First-principles data

With SevenNet-0 (machine-learned potential), we obtain for v_Pd⁰ (5-fold site) in RhPd3Y2Ge4 in P-4m2 (40-atom supercell, elemental reference states) a defect formation energy of 0.98 eV.

Calculations on a neutral Pt vacancy (10-fold site) in LaPt4Zn6 in P-6m2 (33-atom cell, from the pure elements) with MACE-MPA-0 (machine-learned potential) yield a defect formation energy of 1.77 eV.